Computed values

compound; symmetry; system; functional; remark; formation energy per atom [eV per atom]
CdHg4SSe4; I-4m2, No. 119; -; vdW-DF2; doubtful: it includes the strain energy of another functional's geometry; -0.1
Al4STe5; Cm, No. 8; -; r2SCAN; -; -0.7
MnSeF; P3m1; sheet, 1 layer; r2SCAN; doubtful: it includes the strain energy of another functional's geometry; -1.6
Ba2CuAg3O4; C2/m; -; PBEsol; -; -1.2